{"formula": "gas-phase reaction AlMeCl2(CO) → AlMeCl2 + CO", "xc": "PBE0-D3(BJ)", "Al-C bond length to the leaving ligand in the reactant [angstrom]": 2.211, "summed Wiberg-Mayer bond order to the departing ligand": 0.44, "relaxed force constant of the bond that breaks [N/m]": 50, "Q_Bader(L), L = leaving ligand, reactant geometry [e]": -0.03, "electronic bond dissociation energy without fragment relaxation [kJ mol⁻¹]": 58}
{"formula": "clean TiN(100)", "case": "reaction Ru(chd)(CO)3 → C9H7O3Ru* + H* (by C-H scission, with the H going to the surface's N; Ru(chd)(CO)3 = tricarbonyl(1,3-cyclohexadiene)ruthenium), 1.16 nm² cell", "xc": "r²SCAN+rVV10", "remark": "this method missed its lab check on barriers", "energy barrier with respect to the adsorbed state [eV]": 1.32, "TS energy relative to separated reactants [eV]": -0.29}
{"formula": "amorphous InGaZnO4", "case": "O atom (bonded to 2 Ga and 2 Zn; to 1 Ga and 3 Zn without the defect; 3.64 Å from the defect) at interstitial H (charge -1; as a hydroxyl; nearest metals Zn at 2.4 Å, Ga at 2.5 Å, Ga at 2.5 Å, In at 2.7 Å and Zn at 3.2 Å)", "xc": "HSE06 on r²SCAN geometries", "remark": "such values missed their lab check; a learned potential made the glass; metals trap two of the electrons, and in HSE06 such forms are almost never as stable as charge +1; includes a lasting rearrangement of the glass; the sign means little, as η is near 1", "¹⁷O C_Q [MHz]": 3.41}
{"formula": "bare NiSi(010), in the setting Pnma, whose b is the shortest axis", "case": "S atom (in SH; bonded to H, and to Si of the surface) of reacted H2S (split into SH (on Si) and H (on Si)), coverage 0.89 per nm²", "xc": "r²SCAN+rVV10", "remark": "the thin slab distorts; the surface is metastable, as it has a lower form; other products may be lower", "bonded S–H distance [angstrom]": 1.35, "r(S_ads–Si_surf) [angstrom]": 2.16, "vertical position with respect to the top non-H surface atom prior to adsorption [angstrom]": 2.1}
{"formula": "an isolated pair of neutral Kr and Tl atoms", "case": "lowest electronic state found, head-on collision, by centre-of-mass energy", "xc": "scalar-relativistic LDA", "remark": "not checked against measurements", "apsis of the collision at 300 eV [angstrom]": 0.966, "apsis of the collision at 1000 eV [angstrom]": 0.716, "apsis of the collision at 3000 eV [angstrom]": 0.521}
{"formula": "the reaction Nb(cyclo[CCHCHCHCH])(CO)4* → Nb(CO)4* + cyclo[CCHCHCHCH]* on Si-terminated NbSi2(10-12)", "xc": "rev-vdW-DF2", "remark": "this method puts whole depositions too far uphill; the surface itself rearranges", "reaction energy E_rxn, non-interacting separate adsorbates [eV]": -0.82}
{"formula": "Si2CN4", "sg": "Aea2", "case": "In on Si's site", "xc": "DFT-HSE06", "remark": "a further charge may be stable; not checked against measurements", "most positive stable charge state [e]": 0.00}
{"formula": "reactant complex of the gas-phase reaction Hf(CH3O)3Cp + SiH(NH2)3 → HfH(CH3O)3 + Si(NH2)3(cyclo[CHCHCHCHCH])", "case": "singlet; second reactant: a molecular model of a hydride on nitride; surface modeled: silicon nitride", "xc": "ωB97X-D3(BJ)", "length of the Hf–C bond that is cleaved in the reaction [angstrom]": 2.49, "Mayer bond order for the hafnium–carbon bond that undergoes cleavage in the reaction": 1.65, "length of the Si–H bond that is cleaved in the reaction [angstrom]": 1.49, "Mayer bond order for the silicon–hydrogen bond that undergoes cleavage in the reaction": 0.95, "d(Hf–H) for the bond formed by the reaction [angstrom]": 3.55, "MBO of the Hf–H bond that forms in the reaction": 0.04}
{"formula": "CCCHCHCC* → CHCHCC* + C2* on Mo(321)", "xc": "harmonic transition-state theory on rev-vdW-DF2", "remark": "this method missed its lab check on barriers", "base-10 logarithm of the forward reaction rate constant in s⁻¹ at 200 °C": 4.2, "base-10 logarithm of the forward reaction rate constant in s⁻¹ at 300 °C": 5.8, "base-10 logarithm of the forward reaction rate constant in s⁻¹ at 400 °C": 6.9, "log10 of the reverse rate constant in s⁻¹ at 300 °C, per site at unit coverages": 1.0}
{"formula": "Be-substituted InAs (F-43m, In-site dopant fraction 6.25%, dopant concentration 1.1×10²¹ cm⁻³)", "case": "periodic array of neutral dopants, at the undoped r2SCAN+rVV10 lattice, no spin-orbit coupling", "xc": "DFT-r2SCAN", "remark": "the same calculation in HSE06 missed its lab check", "calculated band-gap change ΔEg for jellium hole doping of the pure host to the same carrier concentration [eV]": 0.021, "blue shift of the absorption edge of the undoped host at the same hole concentration in jellium [eV]": 0.573, "hole effective mass from the plasma frequency (undoped host in jellium, same p) [m0]": 0.504, "bare plasma frequency ωp of the pristine host at equal hole density in a uniform neutralising background [eV]": 1.74}
{"formula": "AlMe2Cl adsorbed on α-cristobalite SiO2(101) with 4.9 Si-CH3 per nm²", "case": "coverage 0.61 per nm², intact", "xc": "rev-vdW-DF2//r²SCAN+rVV10", "remark": "not checked against measurements", "Ead with ½ E([AlMe2Cl]2) as the gas-phase reference [eV]": 0.37}
{"formula": "corundum (alumina)", "case": "(La_Al–Hᵢ) defect complex, charge -1, C1 symmetry, local vibrational mode: the 2nd highest of 3", "xc": "DFT-r2SCAN", "fraction of the mode's kinetic energy localized on the defect's H atom": 0.95, "fraction of the mode's kinetic energy on one O atom 2.10 Å from the defect H atom": 0.02, "angle between the c axis and the displacement of the defect H atom [degrees]": 79}
{"formula": "Ge(110), with one H on each top Ge atom", "case": "etch step (*Ge)(*GeH)2GeF + H2O(g) → (*Ge)(*GeH)GeF(OH) + *GeH2 (H2O breaking the Ge-Ge chain bond), 1.36 nm² cell", "xc": "RPBE//r²SCAN+rVV10", "remark": "r2SCAN+rVV10 missed its lab check on barriers", "reaction barrier measured from the adsorbed initial state [eV]": 2.28, "barrier height relative to the separated reactants [eV]": 2.22, "activation energy of the reverse reaction [eV]": 0.86}
{"formula": "gaseous CH2CN⁻", "case": "singlet, anion of: cyanomethyl radical", "xc": "ωB97X-D3(BJ)", "vibrational zero-point energy [eV]": 0.833, "lowest harmonic wavenumber ν̃_min [cm^-1]": 305, "highest harmonic vibrational frequency [cm^-1]": 3215}
{"formula": "decomposition of surface-bound CHNH to surface-bound HCN and hydrogen adatom on Ru(10-15)", "xc": "r²SCAN+rVV10//rev-vdW-DF2", "remark": "not checked against measurements", "reaction energy E_rxn, non-interacting separate adsorbates [eV]": -0.44}
{"formula": "the gas-phase dissociative electron attachment e⁻ + SnCl3(NC4H8) → SnCl3⁻ + NC4H8", "case": "ligand: pyrrolidino", "xc": "r²SCAN-D4//ωB97X-D3(BJ)", "remark": "not checked against measurements", "thermodynamic energy threshold E_thr at 0 K [eV]": -1.83}
{"formula": "gas-phase dissociation Ta(NtBu)(NEtMe)⁻ → Ta(NtBu) + NEtMe⁻", "xc": "ωB97M-V//ωB97X-D3(BJ)", "remark": "not checked against measurements", "energy of dissociation at 0 K [eV]": 3.79}
{"formula": "perovskite-type SrTiO₃ in which barium replaces 3 of the strontium atoms in 4 formula units", "case": "lowest arrangement found, (001) film at -1% biaxial strain, space group Pm, pseudocubic axes a ≤ b", "xc": "DFT-PBEsol", "remark": "the same calculation in r2SCAN+rVV10 missed its lab check; functionals give different space groups; for one orientation of the dopants; the cell is polar, so this may be a frozen ferroelectric's response; r2SCAN+rVV10 missed a lab check of how strain shifts anatase's soft mode; omits the quantum motion that keeps real SrTiO3 non-polar", "soft TO mode frequency for E ∥ a [cm^-1]": 68, "polar soft-mode frequency ωSM along b [cm^-1]": 68, "soft-mode frequency (E ∥ c) [cm^-1]": 79, "fractional soft-mode contribution to ε_ion along a": 0.55, "soft-mode dielectric strength normalised to the sum over all polar phonons (E ∥ b)": 0.55, "soft-mode fraction of the ionic dielectric constant along c": 0.11}
{"formula": "reaction Sc(cyclo[C(CH2)CHCHCHCH])* → Sc* + cyclo[C(CH2)CHCHCHCH]* on Al/Sc-terminated Al3Sc(111) precovered with 12.1 N per nm²", "case": "1.16 nm² cell", "xc": "r²SCAN+rVV10//rev-vdW-DF2", "remark": "the same calculation in rev-vdW-DF2 missed its lab check on clean surfaces' barriers; the surface itself rearranges; the layer rearranges into a higher form than its reference, and a lower one may exist; the layer rearranges into a lower form than its reference; the layer has a lower arrangement that the search missed; counts from the reactant's rearranged layer; the top may be too high, as its layer is in a higher form than the reactant's; may include a further rebuilding of the surface", "activation barrier for the back reaction starting from separately adsorbed products [eV]": 3.19}
{"formula": "the reaction PH* → H* + P* on Co/Si-terminated CoSi(100)", "xc": "optB88-vdW//rev-vdW-DF2", "remark": "the same calculation in rev-vdW-DF2 missed its lab check", "intrinsic activation energy of the surface step, from the adsorbed reactant [eV]": 0.01}
{"formula": "acid ionization of [Cd(OH)₂(H₂O)₄] to [Cd(OH)₃(H₂O)₂]⁻ and H⁺ with loss of H₂O in aqueous solution", "xc": "ωB97M-V/SMD//B3LYP-D4 with 12 explicit outer waters", "remark": "this method missed its lab check; the method's mean absolute error on like measurements is 1.6 log units", "pKa value at 25 °C": 13.5, "ΔrG° at 25 °C [kJ mol⁻¹]": 77.2}
{"formula": "lone iridium atom adsorbed on the (111) plane of its own fcc crystal (Ir)", "case": "ideal cut", "xc": "PBEsol + transition-state theory with r²SCAN vibrations", "remark": "the same calculation in r2SCAN missed its lab check", "log10 D of the defect itself, not weighted by its concentration, in cm²/s at 300 °C": -6.6, "log₁₀(δD_s / cm³ s⁻¹) at 100 °C": -43.1, "log₁₀(δD_s / cm³ s⁻¹) at 300 °C": -31.5, "log₁₀(δD_s / cm³ s⁻¹) at 400 °C": -28.3}
{"formula": "bare (110) face of tungsten", "case": "reaction HfCp(NMe2)3 → C11H22HfN3* + H* (by C-H scission; HfCp(NMe2)3 = (cyclopentadienyl)tris(dimethylamido)hafnium) at a full inhibitor layer of acetic acid (bound by AcOH → C2H3O2* + ½ H2; 7.4 per nm²), 1.48 nm² cell", "xc": "r²SCAN+rVV10", "remark": "not checked against measurements; from a constrained structure, not a true saddle; the inhibitors move aside, over an unknown barrier", "TS energy relative to separated reactants [eV]": 3.50, "energy barrier with respect to the adsorbed state [eV]": 4.12, "transition-state destabilization by the inhibitor (positive if raised), inhibited minus uninhibited surface at their respective best sites [eV]": 6.72}
{"formula": "gas-phase reaction Ga(NMe2)3 → Ga(NMe2)2 + NMe2", "xc": "a collision-limit estimate on PBE0-D3(BJ)", "remark": "not checked against measurements", "log₁₀ of the upper-bound high-pressure-limit rate coefficient in s⁻¹ at 200 °C": -11.8, "log₁₀ of the upper-bound high-pressure-limit rate coefficient in s⁻¹ at 300 °C": -6.2, "log₁₀ of the upper-bound high-pressure-limit rate coefficient in s⁻¹ at 400 °C": -2.3}
{"formula": "C2H6 adsorbed on hydroxylated wurtzite ZnO(10-10), with 3.0 terminal OH, 3.0 bridging OH and 3.0 H2O per nm²", "case": "coverage 0.75 per nm², intact", "xc": "r²SCAN+rVV10", "surface distortion energy [eV]": 0.00, "adsorbate distortion energy [eV]": 0.00, "adsorbate-surface interaction energy E_int at the adsorbed geometry [eV]": -0.30, "nonlocal correlation contribution to the adsorption energy (dispersion) [eV]": -0.20}
{"formula": "gas-phase reaction SiH3(nBu) → SiH3 + nBu", "xc": "CCSD(T)//PBE0-D3(BJ)", "bond dissociation enthalpy, ΔH_298 [kJ mol⁻¹]": 353.9}
{"formula": "reactant complex (RC) of CH₃CH₂OH(g) + cyclo[OSiH₂OSiH₂OSiH₂OSiH₂](g) → CH₃CH₂OSiH₂OSiH₂OSiH₂OSiH₂OH(g)", "case": "singlet; second reactant: a molecular model of a siloxane ring of four Si; surface modeled: silica", "xc": "r²SCAN-D4//ωB97X-D3(BJ)", "remark": "not checked against measurements", "H(298 K) − ΣH(free reactants, 298 K) [kJ mol⁻¹]": -29.7}
{"formula": "Mo_Co substitutional defect at the Σ11 (113) symmetric [1-10]-tilt grain boundary in fluorite CoSi₂", "case": "substituting on the most open Co site, one solute atom per 0.94 nm²", "xc": "DFT-r2SCAN", "remark": "not checked against measurements", "segregation energy from substitutional solution in the CoSi₂ bulk (negative when the solute is bound) [eV]": -1.75}
{"formula": "O vacancy near the interface of monoclinic HfO₂(001) on amorphous SiO₂", "case": "0.6 Å into the amorphous SiO2 from interface 1, total charge +1, reaction: H in the O vacancy → the vacancy + H on a nearby anion", "xc": "DFT-r2SCAN", "remark": "one path at one site in one model; not checked against measurements", "Ea,fwd [eV]": 2.22, "activation energy of the reverse reaction [eV]": 0.83, "energy of reaction (final minus initial state) [eV]": 1.40}
{"formula": "HfAl", "sg": "Cmcm, No. 63", "case": "point defect Hf_Al", "xc": "DFT-r2SCAN", "point-defect relaxation volume from a 192-site supercell calculation [Å^3]": 9.0, "shortest defect–Al distance [angstrom]": 2.74, "off-center displacement of the Hf defect atom [angstrom]": 0.10}
{"formula": "rutile TiO2 with 2 Y for Ti and 1 W for Ti in 8 formula units", "case": "lowest arrangement found, stress-free, space group Imm2, the ideal rutile cell's axes a ≤ b", "xc": "DFT-PBEsol", "remark": "not checked against measurements; undoped rutile TiO2 comes out much too soft; includes local shifts around the defects", "average a-axis polar displacement of titanium atoms [angstrom]": 0.040, "average polar shift of Ti in the b direction [angstrom]": 0.040, "mean Ti polar displacement along the c axis [angstrom]": 0.000}
{"formula": "Si–N bond cleavage in the silicon oxynitride cluster model Si(OSiH₃)₃-NHSiH₃ by HF in aqueous solution", "case": "3 further explicit waters, etchant at 1 mol/L, associative path", "xc": "ωB97M-V/SMD//B3LYP-D4", "remark": "this method missed its lab check; the change with temperature is unreliable; ωB97M-V's Si-N barriers are far below those from measured etch rates", "activation free energy at 80 °C (largest rise from the reactants or any earlier minimum) [kJ mol⁻¹]": 69.6, "log10 of the Eyring rate constant per bond (s⁻¹) at 80 °C and 1 M etchant": 2.6}